Simulation summary

At the r²SCAN level, BaSi2S5 (#167) shows a calculated smallest direct band-gap energy E_g,dir of 3.25 eV.

At the HSE06 level, Li6NICl2 (#12) shows a calculated smallest direct band-gap energy E_g,dir of 3.79 eV, a mass density of 2.26 g cm⁻³ and a decomposition energy ΔE_d (compound minus competing phases) of 24 meV per atom.

At the HSE06 level, NaSe (#194) shows a calculated smallest direct band-gap energy E_g,dir of 1.42 eV.

According to HSE06, InSeI (R3m) has a calculated smallest direct band-gap energy E_g,dir of 1.07 eV.

At the r²SCAN level, RbNbBr3 (#194) shows a calculated smallest direct band-gap energy E_g,dir of 1.54 eV.

According to HSE06, Rb2KLuBr6 (#14) has a calculated smallest direct band-gap energy E_g,dir of 5.89 eV.

According to HSE06, Ac4N2S3 (#12) has a calculated smallest direct band-gap energy E_g,dir of 2.32 eV.

According to HSE06, trigonal FeGa2S4 has a calculated smallest direct band-gap energy E_g,dir of 1.79 eV.